First-principles data

Compound; Case; Method; Remark; Result
amorphous indium gallium zinc oxide with an atomic ratio of In:Ga:Zn = 4:1:1; "O atom (bonded to 2 In and 2 Ga; 3.82 Å from the defect) at interstitial H (charge -1; as H on metal; nearest metals In at 1.9 Å, In at 2.2 Å, In at 2.5 Å, In at 2.6 Å and Zn at 3.2 Å)"; r2SCAN; "such values missed their lab check; a learned potential made the glass; usually not the lowest form at this charge; includes a lasting rearrangement of the glass"; "oxygen-17 quadrupolar coupling C_Q -2.35 MHz; EFG asymmetry parameter η 0.83"
amorphous InGaZnO4 (cooled at 3 K/ps); O atom (bonded to 2 In and 1 Zn at 1.93 to 2.10 Å), defect-free, quenched sample 3; r²SCAN with semicore states; "such values missed their lab check; a learned potential made the glass"; oxygen-17 quadrupolar coupling C_Q 4.28 MHz
amorphous indium gallium zinc oxide with an atomic ratio of In:Ga:Zn = 5:1:3; "O atom (bonded to 2 In and 1 Ga; 3.39 Å from the defect) at an O vacancy holding two H (charge +2; as one H on metal and a hydroxyl; the missing O was bonded to 3 In and 1 Zn; nearest metals In at 2.0 Å, In at 2.5 Å, In at 2.6 Å, Zn at 2.6 Å and In at 3.6 Å)"; HSE06 on r²SCAN geometries; "such values missed their lab check; a learned potential made the glass"; oxygen-17 quadrupolar coupling C_Q 5.01 MHz
amorphous gallium zinc oxide with an atomic Ga:Zn ratio of 1:5; "O atom (bonded to 2 Ga and 1 Zn; 3.38 Å from the defect) at an O vacancy (charge +2; the missing O was bonded to 1 Ga and 3 Zn; nearest metals Zn at 2.3 Å, Zn at 2.4 Å, Ga at 2.7 Å, Zn at 2.7 Å and Zn at 3.2 Å)"; HSE06 on r²SCAN geometries; "such values missed their lab check; a learned potential made the glass"; oxygen-17 quadrupolar coupling C_Q 5.73 MHz
amorphous indium zinc oxide with an atomic In:Zn ratio of 1:1; "O atom (bonded to 4 In; 2.75 Å from the defect) at interstitial H (charge -1; as H on metal; nearest metals In at 1.8 Å, Zn at 1.9 Å, In at 2.5 Å, In at 2.8 Å and Zn at 2.8 Å)"; HSE06 on r²SCAN geometries; "such values missed their lab check; a learned potential made the glass; usually not the lowest form at this charge"; oxygen-17 quadrupolar coupling C_Q -2.38 MHz
amorphous indium zinc oxide with an atomic In:Zn ratio of 2:1; O atom (bonded to 3 In and 1 Zn at 1.98 to 2.47 Å), pristine, quenched model 2; r2SCAN; "such values missed their lab check; a learned potential made the glass"; "oxygen-17 quadrupolar coupling C_Q 1.09 MHz; EFG asymmetry parameter η 0.35"
am-In2O3; O atom (bonded to 4 In at 2.15 to 2.27 Å), pristine, quenched model 3; LAK on r²SCAN geometries; "such values missed their lab check; a learned potential made the glass"; oxygen-17 quadrupolar coupling C_Q -1.64 MHz
amorphous indium gallium zinc oxide with an atomic ratio of In:Ga:Zn = 1:1:4; "O atom (of a hydroxyl; neighbours Zn at 1.99 Å (which has 4 O), Zn at 2.03 Å (5 O); H at 0.969 Å; 0.97 Å from the defect) at interstitial H (charge -1; as a hydroxyl; nearest metals Zn at 2.4 Å, Zn at 2.4 Å, Ga at 3.1 Å, In at 3.4 Å and Ga at 3.4 Å)"; r2SCAN; "such values missed their lab check; a learned potential made the glass; metals trap two of the electrons, and in HSE06 such forms are almost never as stable as charge +1; the sign means little, as η is near 1"; "oxygen-17 quadrupolar coupling C_Q 6.74 MHz; EFG asymmetry parameter η 0.91"
am-Ga2O3; O atom (bonded to 3 Ga at 1.85 to 1.98 Å), pristine, quenched model 1; LAK on r²SCAN geometries; "such values missed their lab check; a learned potential made the glass"; oxygen-17 quadrupolar coupling C_Q -4.56 MHz
amorphous indium gallium zinc oxide with an atomic ratio of In:Ga:Zn = 3:1:1; "O atom (bonded to 2 In and 1 Zn; 3.41 Å from the defect) at interstitial H (charge -1; as a hydroxyl; nearest metals In at 2.7 Å, In at 2.7 Å, In at 2.9 Å, In at 3.0 Å and Ga at 3.0 Å)"; LAK on r²SCAN geometries; "such values missed their lab check; a learned potential made the glass; metals trap two of the electrons, and in HSE06 such forms are almost never as stable as charge +1"; oxygen-17 quadrupolar coupling C_Q 3.43 MHz
amorphous In-Ga oxide (In:Ga = 2:1); "O atom (bonded to 1 In and 2 Ga; 3.09 Å from the defect) at an O vacancy (charge 0; the missing O was bonded to 3 In and 1 Ga; nearest metals In at 1.7 Å, In at 2.0 Å, Ga at 2.2 Å, In at 2.7 Å and Ga at 3.3 Å)"; HSE06 on r²SCAN geometries; "such values missed their lab check; a learned potential made the glass; includes a lasting rearrangement of the glass"; oxygen-17 quadrupolar coupling C_Q 4.38 MHz
amorphous indium gallium zinc oxide with an atomic ratio of In:Ga:Zn = 5:1:6; "O atom (bonded to 3 In and 2 Zn; to 3 In and 1 Zn without the defect; 2.37 Å from the defect) at an O vacancy (charge 0; the missing O was bonded to 2 In and 2 Zn; nearest metals Zn at 2.1 Å, In at 2.3 Å, Zn at 2.3 Å, In at 2.5 Å and Zn at 2.9 Å)"; HSE06 on r²SCAN geometries; "such values missed their lab check; a learned potential made the glass; it may ionize in a larger cell"; oxygen-17 quadrupolar coupling C_Q 2.19 MHz